Computed values

| compound | symmetry | method | remark | energy of mixing from IrCu and IrPd in the I41/amd structure [meV/atom] |
|---|---|---|---|---|
| PdCuIr2 | F222 | r2SCAN+SOC | doubtful | -28.40 |